DFT results

Compound  System  Method  Remark  Molecular adsorption energy (negative if bound) [eV]
clean Ru(0001) surface  Co(CO)3(NO) adsorbed on a full inhibitor layer of (dimethylamino)trimethylsilane (bound by SiMe3(NMe2) → SiC5H14N* + ½ H2; 1.9 per nm²), 1.57 nm² of surface per supercell  r2SCAN+rVV10  not checked against measurements; it binds more strongly between the inhibitors  -0.41
Si(100)-(2×1) with one Si–NH2 and one Si–H per dimer and all Si–NH2 sites along the same edge of the row  tricarbonyl(trimethylenemethane)ruthenium adsorbed, 1.18 nm² of surface per supercell  HSE06-D3(BJ)//r2SCAN+rVV10  not checked against measurements  -0.58